RPBE on r²SCAN+rVV10 geometries gives (001)-oriented polar orthorhombic Hf0.5Zr0.5O2 (space group Pca2_1) between short-circuited (111)-oriented molybdenum electrodes (single-domain cation-ordered film of 8 cation layers, sharp interfaces, bcc Mo electrodes strained to the film lattice, P relative to cubic fluorite) (remark: not checked against measurements; the electrode is strained by up to 6.3%; an electrode reconstructed) an Ez in the film (+z along the out-of-plane polarization) of 4.2 MV/cm.